Computed values

According to WC, EuIrPt [Imma] (remark: doubtful: it includes the strain energy of another functional's geometry) has an enthalpy of mixing ΔH_mix from the Fd3̄m end members EuPt₂ and EuIr₂ of 11.13 meV atom⁻¹.